DFT results

r²SCAN+SOC gives Ba2GeTe2S2 (space group P21/m) (remark: The undoped crystal's own electrons and holes change the coefficient by 10 μV/K or more up to 10¹⁸ per cm³ at 900 K, and the second set's often at heavier doping and lower temperature too. Those values hang on the gap, and on giving electrons and holes the same relaxation time. r2SCAN usually makes a gap too narrow. HSE06 gives these bands a gap of 1.49 eV) an intrinsic conductivity normalised by the relaxation time τ at 600 K of 0.00012 ×10¹⁸ per Ω m s and an intrinsic conductivity normalised by the relaxation time τ at 900 K of 0.0075 ×10¹⁸ per Ω m s. r²SCAN+SOC gives Al2Te5 (space group I4/m) (remark: The undoped crystal's own electrons and holes change the coefficient by 10 μV/K or more up to 10¹⁸ per cm³ at 900 K, and the second set's often at heavier doping and lower temperature too. Those values hang on the gap, and on giving electrons and holes the same relaxation time. r2SCAN usually makes a gap too narrow. HSE06 gives these bands a gap of 1.58 eV) a σ_a/τ (undoped, 900 K) of 0.0058 ×10¹⁸ per Ω m s and a ratio of c-axis electrical conductivity to relaxation time at 900 K without doping of 0.0023 ×10¹⁸ per Ω m s. r²SCAN+SOC predicts that NaCd₄P₃ (space group R3̄m) (remark: The undoped crystal's own electrons and holes change the coefficient by 10 μV/K or more up to 10¹⁸ per cm³ at 600 K and up to 10¹⁹ at 900 K, and the second set's often at heavier doping and lower temperature too. Those values, of which some even have their sign reversed, hang on the gap, and on giving electrons and holes the same relaxation time. r2SCAN usually makes a gap too narrow. HSE06 gives these bands a gap of 0.65 eV) has an intrinsic conductivity normalised by the relaxation time τ at 300 K of 0.00084 ×10¹⁸ per Ω m s, an intrinsic conductivity normalised by the relaxation time τ at 600 K of 0.091 ×10¹⁸ per Ω m s and an intrinsic conductivity normalised by the relaxation time τ at 900 K of 0.54 ×10¹⁸ per Ω m s. r²SCAN+SOC predicts that FeAsSe (space group P2₁/c) (remark: The undoped crystal's own electrons and holes change the coefficient by 10 μV/K or more up to 10¹⁹ per cm³ at 600 K and up to 10²⁰ at 900 K, and the second set's often at heavier doping and lower temperature too. Those values, of which some even have their sign reversed, hang on the gap, and on giving electrons and holes the same relaxation time. r2SCAN usually makes a gap too narrow) has a σ/τ (no doping, third principal direction, T = 300 K) of 5.1e-05 ×10¹⁸ per Ω m s, a σ/τ (no doping, third principal direction, T = 600 K) of 0.035 ×10¹⁸ per Ω m s and a σ/τ (no doping, third principal direction, T = 900 K) of 0.40 ×10¹⁸ per Ω m s. r²SCAN+SOC predicts that SrCa₂SbN (space group P4/mmm) (remark: The undoped crystal's own electrons and holes change the coefficient by 10 μV/K or more up to 10¹⁸ per cm³ at 600 K and up to 10¹⁹ at 900 K, and the second set's often at heavier doping and lower temperature too. Those values hang on the gap, and on giving electrons and holes the same relaxation time. r2SCAN usually makes a gap too narrow. HSE06 gives these bands a gap of 0.87 eV) has an intrinsic conductivity normalised by the relaxation time τ at 300 K of 5.3e-05 ×10¹⁸ per Ω m s, an intrinsic conductivity normalised by the relaxation time τ at 600 K of 0.023 ×10¹⁸ per Ω m s and an intrinsic conductivity normalised by the relaxation time τ at 900 K of 0.23 ×10¹⁸ per Ω m s. HSE06+SOC predicts that ordered Ge₀.₂₅Si₀.₇₅ (space group P4̄m2) has an intrinsic conductivity normalised by the relaxation time τ at 600 K of 0.00081 ×10¹⁸ per Ω m s and an intrinsic conductivity normalised by the relaxation time τ at 900 K of 0.032 ×10¹⁸ per Ω m s. HSE06+SOC gives AgAsS (space group Pnma) a σ_a/τ (undoped, 300 K) of 5.8e-06 ×10¹⁸ per Ω m s, a σ_a/τ (undoped, 600 K) of 0.0055 ×10¹⁸ per Ω m s, a σ_a/τ (undoped, 900 K) of 0.076 ×10¹⁸ per Ω m s, an undoped electrical conductivity over relaxation time along the b axis at 300 K of 4.4e-05 ×10¹⁸ per Ω m s, an undoped electrical conductivity over relaxation time along the b axis at 600 K of 0.042 ×10¹⁸ per Ω m s and an undoped electrical conductivity over relaxation time along the b axis at 900 K of 0.54 ×10¹⁸ per Ω m s. r²SCAN+SOC gives SrIn₂N₂ (space group P6₃/mmc) (remark: The undoped crystal's own electrons and holes change the coefficient by 10 μV/K or more up to 10¹⁹ per cm³ at 900 K, and the second set's often at heavier doping and lower temperature too. Those values hang on the gap, and on giving electrons and holes the same relaxation time. r2SCAN usually makes a gap too narrow. HSE06 gives these bands a gap of 1.12 eV) an intrinsic conductivity normalised by the relaxation time τ at 600 K of 0.011 ×10¹⁸ per Ω m s and an intrinsic conductivity normalised by the relaxation time τ at 900 K of 0.14 ×10¹⁸ per Ω m s. r²SCAN+SOC gives Zr₂CuGe₄ (space group Cmcm) (remark: The undoped crystal's own electrons and holes change the coefficient by 10 μV/K or more up to 10²¹ per cm³ at 300 K, up to 10²¹ at 600 K and up to 10²¹ at 900 K, and the second set's often at heavier doping and lower temperature too. Those values hang on the overlap, and on giving electrons and holes the same relaxation time) a σ_a/τ (undoped, 300 K) of 310 ×10¹⁸ per Ω m s, a σ_a/τ (undoped, 600 K) of 300 ×10¹⁸ per Ω m s, a σ_a/τ (undoped, 900 K) of 290 ×10¹⁸ per Ω m s, an undoped electrical conductivity over relaxation time along the b axis at 300 K of 100 ×10¹⁸ per Ω m s, an undoped electrical conductivity over relaxation time along the b axis at 600 K of 92 ×10¹⁸ per Ω m s and an undoped electrical conductivity over relaxation time along the b axis at 900 K of 85 ×10¹⁸ per Ω m s. HSE06+SOC gives ordered Hg₀.₂₅Cd₀.₇₅Te (space group P4̄m2) an intrinsic conductivity normalised by the relaxation time τ at 600 K of 0.00092 ×10¹⁸ per Ω m s and an intrinsic conductivity normalised by the relaxation time τ at 900 K of 0.025 ×10¹⁸ per Ω m s. r²SCAN+SOC gives AuSnAs (space group C2) (remark: The undoped crystal's own electrons and holes change the coefficient by 10 μV/K or more up to 10¹⁹ per cm³ at 300 K, up to 10²⁰ at 600 K and up to 10²⁰ at 900 K, and the second set's often at heavier doping and lower temperature too. Those values, of which some even have their sign reversed, hang on the gap, and on giving electrons and holes the same relaxation time. r2SCAN usually makes a gap too narrow. HSE06 gives these bands a gap of 0.14 eV) an intrinsic σ/τ along the most conductive axis at 300 K of 1.6 ×10¹⁸ per Ω m s, an intrinsic σ/τ along the most conductive axis at 600 K of 7.5 ×10¹⁸ per Ω m s, an intrinsic σ/τ along the most conductive axis at 900 K of 18 ×10¹⁸ per Ω m s, a σ_2/τ (undoped, 300 K) of 0.92 ×10¹⁸ per Ω m s, a σ_2/τ (undoped, 600 K) of 4.5 ×10¹⁸ per Ω m s and a σ_2/τ (undoped, 900 K) of 11 ×10¹⁸ per Ω m s. r²SCAN+SOC predicts that Rb₂PdC₂ (space group P3̄m1) has a σ_a/τ (undoped, 900 K) of 0.00035 ×10¹⁸ per Ω m s and a ratio of c-axis electrical conductivity to relaxation time at 900 K without doping of 0.0028 ×10¹⁸ per Ω m s. HSE06+SOC predicts that spinel HgAl₂Se₄ has an intrinsic conductivity normalised by the relaxation time τ at 900 K of 0.0034 ×10¹⁸ per Ω m s. HSE06+SOC gives BaAgScSe₂S (space group Cmcm) an intrinsic conductivity normalised by the relaxation time τ at 900 K of 6.2e-05 ×10¹⁸ per Ω m s. r²SCAN+SOC predicts that RuAl₂ (space group I4/mmm) (remark: The undoped crystal's own electrons and holes change the coefficient by 10 μV/K or more up to 10¹⁹ per cm³ at 300 K, up to 10²⁰ at 600 K and up to 10²⁰ at 900 K, and the second set's often at heavier doping and lower temperature too. Those values hang on the overlap, and on giving electrons and holes the same relaxation time. HSE06 gives these bands a gap of 0.45 eV) has a σ_a/τ (undoped, 300 K) of 5.5 ×10¹⁸ per Ω m s, a σ_a/τ (undoped, 600 K) of 12 ×10¹⁸ per Ω m s, a σ_a/τ (undoped, 900 K) of 21 ×10¹⁸ per Ω m s, a ratio of c-axis electrical conductivity to relaxation time at 300 K without doping of 9.5 ×10¹⁸ per Ω m s, a ratio of c-axis electrical conductivity to relaxation time at 600 K without doping of 21 ×10¹⁸ per Ω m s and a ratio of c-axis electrical conductivity to relaxation time at 900 K without doping of 37 ×10¹⁸ per Ω m s. HSE06+SOC gives GeNb₃S₆ (space group P6₃/mcm) an intrinsic conductivity normalised by the relaxation time τ at 300 K of 130 ×10¹⁸ per Ω m s, an intrinsic conductivity normalised by the relaxation time τ at 600 K of 130 ×10¹⁸ per Ω m s and an intrinsic conductivity normalised by the relaxation time τ at 900 K of 130 ×10¹⁸ per Ω m s.